Computed values

With HSE06 hybrid DFT, we obtain for the Hf<sub>Zr</sub>–Cl<sub>O</sub> center in monoclinic zirconium(IV) oxide (charge 0, spin 1/2, on the O site with 3 Zr at a mean 2.09 Å, about C1 symmetry, nucleus: Zr with 7 O at 2.03 to 2.32 Å, 4.02 Å from the atom with the most spin) (remark: hardly checked against measurements for such a metal; the orbital term is left out, and may be large; the isotropic part lacks core polarization) a ⁹¹Zr anisotropic hyperfine coupling constant b (A∥ = a + 2b) of 0.81 MHz.